Simulation summary

Compound, Space group, System, Theory, Remark, Result
clean anatase TiO2(101), -, "surface Ti atom (bonded to 5 O, and to N of the adsorbate; 0.7 Å below the adsorbate-free surface's top heavy atom; one of 2 alike) beside intact adsorbed SiH(NMe2)3, coverage 0.86 per nm²", r2SCAN on r2SCAN+rVV10 geometries, "at best metastable, as a reacted form is lower; less sure, as electrons probably drifted into a level that the hole pulls down", "Bader charge of Ti (with the core hole, counting its charge) 2.07 e"
amorphous In-Ga-O with In:Ga = 1:2, -, metal atom (of those within 4 Å) whose 1s level changes most at an O vacancy (charge +2), HSE06 ΔSCF on r2SCAN geometries, "not checked against measurements; a learned potential made the glass; without the cell's charged background, about 0.2 eV higher per unit of positive charge; some sites include a lasting rearrangement of the glass", "core-level In 3d binding-energy shift (relative to its element's mean in the defect-free film, lowest of 16 sites where that is In) -0.16 eV; core-level In 3d binding-energy shift (relative to its element's mean in the defect-free film, highest of 16 sites where that is In) 0.67 eV"
cubic SrTiO3, -, strontium-site vanadium, DD-RSH-CAM, -, "distance from the V atom to its nearest neighbour, O (charge 0) 2.04 Å; displacement of the V atom from the lattice site (charge 0) 0.88 Å; distance from the V atom to its nearest neighbour, O (charge -1) 2.04 Å; displacement of the V atom from the lattice site (charge -1) 0.89 Å"
"GaN(10-10), with one NH2 on each top Ga and one H on each top N", -, "O atom (in O2; bonded to O) of reacted O3 (split into H2NO (with NH2 from the slab, with no bond to the surface) and O2 (on Ga)), coverage 1.01 per nm²", r2SCAN ΔSCF on r2SCAN+rVV10 geometries, "its lab check passed, but had no case like this; other products may be lower; less sure, as electrons probably drifted into a level that the hole pulls down", "core-level O 1s binding energy (from the vacuum level of the adsorbate-free surface, calibrated to one measured line) 536.34 eV"
amorphous In-Zn oxide (In:Zn = 5:1), -, "O atom (bonded to 3 In; 3.14 Å from the defect) at interstitial H (charge +1; as a hydroxyl; nearest metals In at 2.6 Å, In at 2.8 Å, In at 2.9 Å, In at 2.9 Å and In at 3.1 Å)", r2SCAN, "such values missed their lab check; a learned potential made the glass; the sign means little, as η is near 1", quadrupole coupling C_Q of ¹⁷O 4.74 MHz; field-gradient asymmetry η 0.94
Si-I, -, "complex formed by a substitutional indium atom and a substitutional tellurium atom (InSi–TeSi), charge 0, spin 1/2, about C3v symmetry, nucleus: Si with 3 Si at 2.33 to 2.34 Å and 1 Te at 2.61 Å, with the most spin, mean of 3 alike", HSE06, the cell is far too small for this state; the isotropic part lacks core polarization, isotropic ²⁹Si hyperfine coupling a -12.0 MHz; axial ²⁹Si hyperfine coupling b (A∥ = a + 2b) -8.56 MHz
Ti-O bond-breaking step in the wet etch of TiF3-OSi(OH)3 (cluster model of Ti silicate) by aqueous H2O2 (O-O bond retained), -, "3 further explicit waters, etchant at 1 mol/L, a path on which the metal first binds the new group", B3LYP-D4/C-PCM, "this method missed its lab check; the metal has fewer neighbors than in many solids, so may react far more easily than its film; the metal may hold too few waters; ωB97M-V's barriers on metals are below measured ones; forms with a further bridge, which can be much lower, were left out", Gibbs energy rise at 25 °C (between the two points that set ωB97M-V's barrier) 12.8 kJ/mol
amorphous InGaZnO4 of low density (5.24 g/cm³), -, "O atom (neighbours Ga at 1.84 Å (which has 4 O), Zn at 1.94 Å (4 O), In at 2.05 Å (3 O); 3.66 Å from the defect) at an O vacancy holding one H (charge 0; as H on metal; the missing O was bonded to 2 In and 2 Zn; nearest metals Zn at 1.8 Å, Zn at 2.0 Å, Ga at 3.3 Å, In at 3.3 Å and In at 3.4 Å)", LAK on r2SCAN geometries, a learned potential made the glass; it may ionize in a larger cell; this form is never the stable one in HSE06, net s spin on the atom (in its PAW sphere) 0.008 electrons; net p spin on the atom (in its PAW sphere) 0.085 electrons
monoclinic ZrO2, P21/c, "Ge on Zr's site next to Ge on Zr's site, charge -1, spin 1/2, about C1 symmetry, nucleus: O with 1 Ge at 1.84 Å and 2 Zr at 2.07 to 2.15 Å, 1.84 Å from the atom with the most spin", r2SCAN on HSE06 geometries, this charge is never the stable one, quadrupole coupling eQVzz/h of ¹⁷O -3.63 MHz; net spin on the atom (in its Voronoi cell) 0.080 electrons
a-In–Ga–Zn–O with cation ratio In:Ga:Zn = 2:1:3, -, "O atom (bonded to 1 In, 1 Ga and 1 Zn; 3.45 Å from the defect) at an O vacancy holding one H (charge -1; as H on metal; the missing O was bonded to 2 In, 1 Ga and 1 Zn; nearest metals In at 1.8 Å, In at 2.2 Å, Ga at 2.4 Å, Zn at 2.8 Å and Zn at 3.4 Å)", HSE06 on r2SCAN geometries, "such values missed their lab check; a learned potential made the glass; it may ionize in a larger cell; metals trap two of the electrons, and in HSE06 such forms are almost never as stable as charge +1; includes a lasting rearrangement of the glass", quadrupole coupling C_Q of ¹⁷O 5.52 MHz
Al1 Sc2, "P6_3/mmc, hexagonal", "disorder due to antisite defects, long-range order parameter 0.01, where 1 is ordered and 0 random, atoms at rest, averaged over directions", PBEsol + Kubo-Greenwood, "not checked against measurements; the lattice partly rebuilt itself on relaxing; a cell changed shape, which a film might not allow", residual resistivity 193 μΩ cm
"second intermediate in the aqueous cleavage of the Si-C bond of SiF3-CH=CH2 (a cluster model of a low-k film, as made or after a plasma) by OH⁻", -, "3 further explicit waters, etchant at 1 mol/L, associative path; at this point: adduct", ωB97M-V/SMD//B3LYP-D4, -, Si-C Wiberg bond order (bond to the leaving group) 0.71; intrinsic atomic orbital charge on the central Si 1.85 e; intrinsic atomic orbital charge on the leaving C -0.56 e
bare molybdenum (110) substrate, -, "band of the in-plane vibration of H bonded to three Mo (the lower in wavenumber of 2 such; one mode per cell) at the reacting site after the step N2H4 → NHNH2* + H* (N2H4 dissociates at a bond to H), 1.1 nm² cell", PBEsol, not checked against measurements; the product may have lower forms, "infrared intensity (per cell, field normal to the surface) 0.1 km/mol"
"2D SiGeSeTe sheet with the SnS prototype structure, Si and Se on the upper face and Ge and Te on the lower face", -, "in a form that is relaxed from a start with the two planes slid opposite ways, and the metals close together between the chalcogens, on the polar form's lattice", r2SCAN+rVV10, "not checked against measurements; the gap closes away from the polar form, so it's sensitive to the k-mesh", energy relative to the polar form -394.14 meV per 4-atom cell
"clean NiSi(010) (Pnma setting, b the shortest axis)", -, "surface Si atom (bonded to 4 Ni and Si, and to Cl of the adsorbate; level with the adsorbate-free surface's top heavy atom) beside intact adsorbed GeCl4, coverage 0.89 per nm²", r2SCAN+rVV10, "the thin slab distorts; the surface is metastable, as it has a lower form; partly dissociated, with a bond stretched by over 18%; at best metastable, as a reacted form is lower", shortest bond length Si-Ni 2.26 Å; longest bond length Si-Ni 2.41 Å; bond length Si-Si 2.42 Å; bond length Si-Cl (to the adsorbate) 2.23 Å
B2 Hf1, "P6/mmm, hexagonal", "Ti dissolved, rich limits set by the pure elements or spontaneous vacancies, ignoring other compounds", RPBE on r2SCAN geometries, the same calculation in r2SCAN missed its lab check; may not be converged with the cell's size; this route is in doubt, "equilibrium activation energy of diffusion by Hf vacancies, from its most stable site (Hf-rich) 10.35 eV; equilibrium activation energy of diffusion by Hf vacancies, from its most stable site (B-rich) 7.42 eV"